Compound, Space group, Case, Functional, Remark, Valence band maximum below the vacuum level [eV], experiment
zinc-blende cadmium telluride (110), #216, 9.3 Å thick, PBEsol, -, 5.27, "ionisation energy 5.78 eV ((110) face, photothreshold)"
SnPtS4, Imma, "(110) surface, 7.6 Å film", PBEsol, -, 5.81, -
Lu2O3 (lutetium oxide), #164, "(0001) surface, 11.3 Å thick", r2SCAN, -, 6.99, -
InAlAsP, P3m1, "(11-20) surface, 6.2 Å film", HSE06@PBE, -, 5.89, -
SiO2 (silica), -, "thin film exposing the (0001) face, ca. 7 Å thick, outermost oxygen exchanged for sulfur", PBEsol+D3(BJ), -, 6.93, -
ZrO2 (zirconia), -, "thin film exposing the (010) face, ca. 8 Å thick, outermost zirconium exchanged for tin", revPBE, -, 5.71, -
In2AsP (11-20), #156, 8.4 Å thick, r2SCAN, -, 5.47, -
Zn2MgS3 (010), #9, 17.2 Å thick, LDA, -, 6.21, -
GeSb2Se4, #160, "two-dimensional crystal, 1-layer-thick film", LDA, doubtful, 5.02, -
Hf2MgO5 (001), #63, 15.7 Å thick, PBEsol, -, 5.47, -
ZnMgSe2 (11-20), #156, 6.2 Å thick, HSE06@PBE, -, 6.64, -
Nb2O5 (niobium pentoxide), #59, "(010) surface, 12.9 Å thick", BLYP, -, 5.64, Nb2O5 (phase not stated): ionisation energy 7.79 eV
AlCl3 (aluminum chloride), #12, "two-dimensional crystal, 4-layer stack", PBE0@PBE, -, 9.15, -
rock-salt silver chloride (001), -, 5.4 Å thick, PW91, -, 6.00, AgCl (Fm-3m): ionisation energy 6 eV (photoemission threshold)
WSSe, P-3m1, "sheet, 3 layers", PBE+D3(BJ), doubtful, 5.04, -
ZnMgO2 (11-20), #166, 6.0 Å thick, r2SCAN, -, 5.04, -
GaHgScO4 (11-20), #160, 8.3 Å thick, LDA, -, 6.45, -
PbTe (lead telluride), -, "thin film exposing the (010) face, ca. 8 Å thick, outermost tellurium exchanged for selenium", LDA, -, 5.06, -
Bi2O2Se (bismuth oxyselenide), #139, "(101) surface, 7.5 Å thick", PBE, -, 4.75, "Bi2O2Se (I4/mmm): ionisation energy 5.1 eV (n-type, valence band level)"
corundum-type gallium oxide (0001), -, 9.1 Å thick, PBE, -, 6.85, -
Be3ZnS2Te2, R3m, "(11-20) surface, 3.8 Å film", HSE06, -, 6.56, -
WMoSSe3, Pmn21, "sheet, 1 layer", HSE06@PBE, doubtful, 5.32, -
AlScN2 (110), #123, 6.5 Å thick, PBEsol, -, 3.69, -
SrCd2As2, P-3m1, "(10-11) surface, 6.8 Å film", PBE, -, 3.84, -